First-principles data

With r2SCAN, we obtain for YMgInAl (Pmmm) a theoretical energy band gap of 0.00 eV.
Calculations on Na2Ca2IrO6 (C2/m) with HSE06 yield a theoretical energy band gap of 2.38 eV.